Calculations on ordered In₀.₅Ga₀.₅Te [I222, #23] with PET-MAD-S 1.6 (machine-learned potential) (remark: doubtful: the cell and its end members may not have kept one structure) yield an E_mix (ref. InTe and GaTe, both I4/mcm) of 3.992 meV/atom.